| crystal | symmetry | system | theory | remark | result |
|---|---|---|---|---|---|
| FeCoGeSi | P21 | - | PBEsol | doubtful | DOS within ~0.2 eV of EF 0.422 states/eV per atom; near-EF spin polarization -53.90 % |
| Sc2PCl3 | P4/mmm | uniaxial strain ∥ [110]: +3% | r2SCAN | - | DOS within ~0.2 eV of EF 0.266 states/eV per atom |
| TiVO4 | P-421m | (001) biaxial strain, ε = +0.5% | PBE | - | calculated VBM–CBM gap 0.00 eV |
| MgSe | R3m | - | PBE | - | total energy with respect to the P63mc structure -1.82 meV atom⁻¹ |